Computed values

With r2SCAN+rVV10, we obtain for La2Pd2Bi (P4/mbm) a ⟨V_Bader⟩(La) of 22.2 Å3, a ⟨V_Bader⟩(Pd) of 23.9 Å3 and a ⟨V_Bader⟩(Bi) of 33.0 Å3.
With r2SCAN+U, we obtain for cobaltous fluoride (Pnma, #62) a ⟨V_Bader⟩(Co) of 9.4 Å3 and a ⟨V_Bader⟩(F) of 13.3 Å3.
With r2SCAN meta-GGA, we obtain for Gd2Ni2In (Cmmm) a ⟨V_Bader⟩(Gd) of 18.5 Å3, a ⟨V_Bader⟩(Ni) of 18.2 Å3 and a ⟨V_Bader⟩(In) of 30.2 Å3.
With r2SCAN meta-GGA, we obtain for BaLuCuSe2S (Cmcm, #63) a ⟨V_Bader⟩(Ba) of 26.1 Å3, a ⟨V_Bader⟩(Lu) of 14.0 Å3, a ⟨V_Bader⟩(Cu) of 13.8 Å3, a ⟨V_Bader⟩(Se) of 32.2 Å3 and a ⟨V_Bader⟩(S) of 25.7 Å3.
With r2SCAN meta-GGA, we obtain for Sr3AuSn3 (C2/m, #12) a ⟨V_Bader⟩(Sr) of 21.5 Å3, a ⟨V_Bader⟩(Au) of 32.4 Å3 and a ⟨V_Bader⟩(Sn) of 40.4 Å3.
With r2SCAN+U, we obtain for MnIn2SbO8 (Cmmm, #65) a ⟨V_Bader⟩(Mn) of 6.9 Å3, a ⟨V_Bader⟩(In) of 11.1 Å3, a ⟨V_Bader⟩(Sb) of 9.4 Å3 and a ⟨V_Bader⟩(O) of 12.9 Å3.
With r2SCAN+rVV10, we obtain for Ca2SnP (Cmcm, #63) a ⟨V_Bader⟩(Ca) of 15.1 Å3, a ⟨V_Bader⟩(Sn) of 43.8 Å3 and a ⟨V_Bader⟩(P) of 38.1 Å3.
With r2SCAN+U, we obtain for CeAsO3 (P21/c) a ⟨V_Bader⟩(Ce) of 17.6 Å3, a ⟨V_Bader⟩(As) of 14.4 Å3 and a ⟨V_Bader⟩(O) of 13.3 Å3.
With r2SCAN meta-GGA, we obtain for Ta2Ni3S8 (Pbam, #55) a ⟨V_Bader⟩(Ni) of 11.1 Å3, a ⟨V_Bader⟩(Ta) of 11.7 Å3 and a ⟨V_Bader⟩(S) of 23.4 Å3.
Calculations on Pd2CuZn3Al3 (P-62m, #189) with r2SCAN meta-GGA yield a ⟨V_Bader⟩(Pd) of 22.1 Å3, a ⟨V_Bader⟩(Cu) of 15.5 Å3, a ⟨V_Bader⟩(Zn) of 13.7 Å3 and a ⟨V_Bader⟩(Al) of 8.9 Å3.
With r2SCAN meta-GGA, we obtain for CaCu2Si (P63/mmc, #194) a ⟨V_Bader⟩(Ca) of 14.5 Å3, a ⟨V_Bader⟩(Cu) of 17.5 Å3 and a ⟨V_Bader⟩(Si) of 21.5 Å3.
With r2SCAN meta-GGA, we obtain for Hf7ZrO16 (P-1, #2) a ⟨V_Bader⟩(Hf) of 9.8 Å3, a ⟨V_Bader⟩(Zr) of 9.9 Å3 and a ⟨V_Bader⟩(O) of 12.4 Å3.
With r2SCAN+U, we obtain for SrZnPuO5 (C2/c) a ⟨V_Bader⟩(Sr) of 18.0 Å3, a ⟨V_Bader⟩(Zn) of 11.5 Å3, a ⟨V_Bader⟩(Pu) of 13.8 Å3 and a ⟨V_Bader⟩(O) of 15.7 Å3.
With r2SCAN meta-GGA, we obtain for Zr4NiIr (I422, #97) a ⟨V_Bader⟩(Zr) of 17.9 Å3, a ⟨V_Bader⟩(Ni) of 18.2 Å3 and a ⟨V_Bader⟩(Ir) of 25.4 Å3.
Calculations on rock-salt lead monotelluride (Fm-3m, #225) with r2SCAN+rVV10 yield a ⟨V_Bader⟩(Pb) of 27.7 Å3 and a ⟨V_Bader⟩(Te) of 40.7 Å3.
Calculations on Hf2W2C3 (C2/m, #12) with r2SCAN meta-GGA yield a ⟨V_Bader⟩(Hf) of 12.0 Å3, a ⟨V_Bader⟩(W) of 15.7 Å3 and a ⟨V_Bader⟩(C) of 11.3 Å3.
With r2SCAN meta-GGA, we obtain for LaNi2Ga2 (I4/mmm, #139) a ⟨V_Bader⟩(La) of 21.1 Å3, a ⟨V_Bader⟩(Ni) of 16.6 Å3 and a ⟨V_Bader⟩(Ga) of 16.2 Å3.
With r2SCAN meta-GGA, we obtain for Na2CeAg2S4 (C2/m) a ⟨V_Bader⟩(Na) of 10.3 Å3, a ⟨V_Bader⟩(Ag) of 20.3 Å3, a ⟨V_Bader⟩(Ce) of 18.2 Å3 and a ⟨V_Bader⟩(S) of 30.6 Å3.
Calculations on La5Ni4 (C2/m, #12) with r2SCAN meta-GGA yield a ⟨V_Bader⟩(La) of 26.5 Å3 and a ⟨V_Bader⟩(Ni) of 22.4 Å3.
With r2SCAN meta-GGA, we obtain for orthorhombic perovskite PrRhO3 a ⟨V_Bader⟩(Pr) of 16.0 Å3, a ⟨V_Bader⟩(Rh) of 11.7 Å3 and a ⟨V_Bader⟩(O) of 11.4 Å3.
With r2SCAN meta-GGA, we obtain for CeAm5N6 (C2/m, #12) a ⟨V_Bader⟩(Ce) of 17.2 Å3, a ⟨V_Bader⟩(Am) of 18.2 Å3 and a ⟨V_Bader⟩(N) of 13.6 Å3.
Calculations on C20H30MnN16O4S2 (P-1, #2) with r2SCAN+rVV10 yield a ⟨V_Bader⟩(Mn) of 10.2 Å3, a ⟨V_Bader⟩(C) of 8.9 Å3, a ⟨V_Bader⟩(O) of 17.2 Å3, a ⟨V_Bader⟩(N) of 13.3 Å3, a ⟨V_Bader⟩(H) of 6.2 Å3 and a ⟨V_Bader⟩(S) of 32.8 Å3.
With r2SCAN meta-GGA, we obtain for Y2WMnSi2C (Cm, #8) a ⟨V_Bader⟩(Y) of 14.9 Å3, a ⟨V_Bader⟩(W) of 18.4 Å3, a ⟨V_Bader⟩(Mn) of 12.9 Å3, a ⟨V_Bader⟩(Si) of 21.5 Å3 and a ⟨V_Bader⟩(C) of 14.5 Å3.
With r2SCAN+rVV10, we obtain for C6H16Cl2P2Sn (P-1, #2) a ⟨V_Bader⟩(Sn) of 27.9 Å3, a ⟨V_Bader⟩(C) of 12.0 Å3, a ⟨V_Bader⟩(P) of 12.1 Å3, a ⟨V_Bader⟩(H) of 6.3 Å3 and a ⟨V_Bader⟩(Cl) of 32.6 Å3.
With r2SCAN meta-GGA, we obtain for Nb2Co3Si (P63/mmc, #194) a ⟨V_Bader⟩(Nb) of 13.3 Å3, a ⟨V_Bader⟩(Co) of 12.1 Å3 and a ⟨V_Bader⟩(Si) of 12.6 Å3.
With r2SCAN+U, we obtain for Na3Fe2(PO4)3 (C2/c, #15) a ⟨V_Bader⟩(Na) of 8.4 Å3, a ⟨V_Bader⟩(Fe) of 7.6 Å3, a ⟨V_Bader⟩(P) of 2.8 Å3 and a ⟨V_Bader⟩(O) of 15.5 Å3.
Calculations on ZnCoTe3O8 (C2, #5) with r2SCAN+U yield a ⟨V_Bader⟩(Zn) of 9.3 Å3, a ⟨V_Bader⟩(Co) of 9.7 Å3, a ⟨V_Bader⟩(Te) of 19.9 Å3 and a ⟨V_Bader⟩(O) of 14.1 Å3.
Calculations on Ca4RuN4 (P-1, #2) with r2SCAN meta-GGA yield a ⟨V_Bader⟩(Ca) of 13.0 Å3, a ⟨V_Bader⟩(Ru) of 16.7 Å3 and a ⟨V_Bader⟩(N) of 17.0 Å3.
With r2SCAN meta-GGA, we obtain for CaNi (Cmcm, #63) a ⟨V_Bader⟩(Ca) of 15.8 Å3 and a ⟨V_Bader⟩(Ni) of 27.9 Å3.
With r2SCAN+rVV10, we obtain for C15H10F6S2 (P-1, #2) a ⟨V_Bader⟩(C) of 9.3 Å3, a ⟨V_Bader⟩(H) of 6.4 Å3, a ⟨V_Bader⟩(S) of 26.7 Å3 and a ⟨V_Bader⟩(F) of 15.3 Å3.
With r2SCAN meta-GGA, we obtain for Sc6WTe2 (P-62m, #189) a ⟨V_Bader⟩(Sc) of 13.9 Å3, a ⟨V_Bader⟩(W) of 45.5 Å3 and a ⟨V_Bader⟩(Te) of 38.9 Å3.
Calculations on ZrRhIr (P63/mmc) with r2SCAN meta-GGA yield a ⟨V_Bader⟩(Zr) of 11.7 Å3, a ⟨V_Bader⟩(Rh) of 17.0 Å3 and a ⟨V_Bader⟩(Ir) of 19.5 Å3.